DFT results

Calculations on triclinic CoFeV₄O₁₂ in P1, #1 with r²SCAN+U yield an electron m* at 22° relative to the a axis of 3.6 m_0, an electron effective mass at 22° from [10−1] of 9.6 m_0 and an electron effective mass at 22° from [01−1] of 13 m_0.
With r²SCAN+rVV10, we obtain for rhombohedral Ca₂P₂Se₆ in R-3, #148 a distance between the nearest phosphorus and selenium atoms of 2.20 Å and a distance between the nearest calcium and selenium atoms of 2.96 Å.
With r2SCAN, we obtain for LaNiPtZn in R3m a ratio of absorption cross-section to particle volume for a small sphere suspended in water at wavelengths of 400 to 700 nm of 19 μm²/μm³ and a ratio of absorption cross-section to particle volume for a small sphere suspended in water at wavelengths of 700 to 1350 nm of 5.5 μm²/μm³.
Calculations on LaBiS3 in P21/c with r²SCAN+rVV10 yield an E_f of -1.42 eV atom⁻¹.
With HSE06, we obtain for triclinic Ba₂GdGaS₅ in P-1, #2 a theoretical direct gap E_g^dir of 3.24 eV.
With r2SCAN, we obtain for orthorhombic bismuth orthoborate in Pna2₁, #33 an E above hull of 45 meV/atom, an atomisation energy per atom of 5.34 eV atom⁻¹, a calculated density of 7.00 g/cm³ and a formation enthalpy with spin-orbit coupling of -1.839 eV atom⁻¹.
With r2SCAN, we obtain for Sc2Rh3In in P-3m1 a colour parameter L* of 73, a redness (a*) of 6, a CIELAB yellow-blue coordinate b* of 9 and a chroma C* of 10.
With r2SCAN, we obtain for monoclinic lanthanum oxysulfate in C2/c, #15 a Bader volume averaged over La sites of 18.5 Å^3, a Bader volume averaged over S sites of 3.4 Å^3 and a Bader volume averaged over O sites of 13.9 Å^3.